First-principles data

According to DFT (r2SCAN), Pd4Ti3As4 (I-42m, tetragonal) has a bulk/shear modulus ratio of 3.90, a speed of sound (longitudinal) of 4.91 km/s, a transverse speed of sound of 2.15 km/s, an average sound velocity of 2.43 km/s, a Debye temperature (ΘD) of 273 K and a minimum phonon thermal conductivity of 0.73 W/m·K.
At the r²SCAN+rVV10 level, RbPrS2 (R-3m) shows a bulk/shear modulus ratio of 1.65, a speed of sound (longitudinal) of 4.41 km/s, a transverse speed of sound of 2.55 km/s, an average sound velocity of 2.84 km/s, a Debye temperature (ΘD) of 273 K and a minimum phonon thermal conductivity of 0.55 W/m·K.
According to DFT (r2SCAN), Hf4C2PS (P-6m2, hexagonal) (remark: metallic, and in good metals electrons carry most of the heat) has a bulk/shear modulus ratio of 1.37, a speed of sound (longitudinal) of 5.77 km/s, a transverse speed of sound of 3.51 km/s, an average sound velocity of 3.88 km/s, a Debye temperature (ΘD) of 469 K and a minimum phonon thermal conductivity of 1.2 W/m·K.
At the DFT (r2SCAN) level, GaCu4Ca2Si3 (P4mm, tetragonal) (remark: metallic, and in good metals electrons carry most of the heat) shows a bulk/shear modulus ratio of 1.88, a speed of sound (longitudinal) of 5.72 km/s, a transverse speed of sound of 3.19 km/s, an average sound velocity of 3.55 km/s, a Debye temperature (ΘD) of 416 K and a minimum phonon thermal conductivity of 1.0 W/m·K.
According to DFT (r2SCAN), ZnCo5Mn4 (P4/mmm, tetragonal) (remark: metallic, and in good metals electrons carry most of the heat) has a bulk/shear modulus ratio of 1.79, a speed of sound (longitudinal) of 6.26 km/s, a transverse speed of sound of 3.54 km/s, an average sound velocity of 3.94 km/s, a Debye temperature (ΘD) of 519 K and a minimum phonon thermal conductivity of 1.5 W/m·K.
According to DFT (r2SCAN), Pd2P2O7 (C2/m) has a bulk/shear modulus ratio of 2.10, a speed of sound (longitudinal) of 5.25 km/s, a transverse speed of sound of 2.83 km/s, an average sound velocity of 3.16 km/s, a Debye temperature (ΘD) of 403 K and a minimum phonon thermal conductivity of 1.1 W/m·K.
At the DFT (r2SCAN) level, SnRhDy (P-62m, hexagonal) (remark: metallic, and in good metals electrons carry most of the heat) shows a bulk/shear modulus ratio of 2.64, a speed of sound (longitudinal) of 4.17 km/s, a transverse speed of sound of 2.09 km/s, an average sound velocity of 2.35 km/s, a Debye temperature (ΘD) of 254 K and a minimum phonon thermal conductivity of 0.62 W/m·K.
According to DFT (r2SCAN), Pd2Zr2Sc (P4/mbm, tetragonal) (remark: metallic, and in good metals electrons carry most of the heat) has a bulk/shear modulus ratio of 3.64, a speed of sound (longitudinal) of 4.84 km/s, a transverse speed of sound of 2.17 km/s, an average sound velocity of 2.45 km/s, a Debye temperature (ΘD) of 269 K and a minimum phonon thermal conductivity of 0.70 W/m·K.
According to DFT (r2SCAN), InNi2Dy2 (Cmmm, orthorhombic) (remark: metallic, and in good metals electrons carry most of the heat) has a bulk/shear modulus ratio of 2.17, a speed of sound (longitudinal) of 3.87 km/s, a transverse speed of sound of 2.07 km/s, an average sound velocity of 2.31 km/s, a Debye temperature (ΘD) of 253 K and a minimum phonon thermal conductivity of 0.60 W/m·K.
At the DFT (r2SCAN) level, InAuAgCa (F-43m, cubic) (remark: metallic, and in good metals electrons carry most of the heat) shows a bulk/shear modulus ratio of 3.52, a speed of sound (longitudinal) of 3.24 km/s, a transverse speed of sound of 1.47 km/s, an average sound velocity of 1.66 km/s, a Debye temperature (ΘD) of 178 K and a minimum phonon thermal conductivity of 0.45 W/m·K.
At the DFT (r2SCAN) level, FePdPtAu (P4mm) (remark: metallic, and in good metals electrons carry most of the heat) shows a bulk/shear modulus ratio of 3.83, a speed of sound (longitudinal) of 4.04 km/s, a transverse speed of sound of 1.78 km/s, an average sound velocity of 2.01 km/s, a Debye temperature (ΘD) of 242 K and a minimum phonon thermal conductivity of 0.69 W/m·K.
According to DFT (r2SCAN), BaSrZn2F8 (I-4) has a bulk/shear modulus ratio of 3.52, a speed of sound (longitudinal) of 4.32 km/s, a transverse speed of sound of 1.96 km/s, an average sound velocity of 2.21 km/s, a Debye temperature (ΘD) of 264 K and a minimum phonon thermal conductivity of 0.74 W/m·K.
At the DFT (r2SCAN) level, cubic WCdSr2O6 shows a bulk/shear modulus ratio of 2.83, a speed of sound (longitudinal) of 5.53 km/s, a transverse speed of sound of 2.71 km/s, an average sound velocity of 3.04 km/s, a Debye temperature (ΘD) of 377 K and a minimum phonon thermal conductivity of 1.1 W/m·K.
According to r²SCAN+rVV10, AuGaSe2 (P42/m) has a bulk/shear modulus ratio of 1.98, a speed of sound (longitudinal) of 2.08 km/s, a transverse speed of sound of 1.14 km/s, an average sound velocity of 1.27 km/s, a Debye temperature (ΘD) of 124 K and a minimum phonon thermal conductivity of 0.26 W/m·K.
At the DFT (r2SCAN) level, delafossite YCuO2 (R-3m) shows a bulk/shear modulus ratio of 3.50, a speed of sound (longitudinal) of 5.94 km/s, a transverse speed of sound of 2.70 km/s, an average sound velocity of 3.04 km/s, a Debye temperature (ΘD) of 365 K and a minimum phonon thermal conductivity of 1.0 W/m·K.
According to DFT (r2SCAN), KSnSO4F (P-1, triclinic) has a bulk/shear modulus ratio of 1.69, a speed of sound (longitudinal) of 3.25 km/s, a transverse speed of sound of 1.87 km/s, an average sound velocity of 2.08 km/s, a Debye temperature (ΘD) of 242 K and a minimum phonon thermal conductivity of 0.60 W/m·K.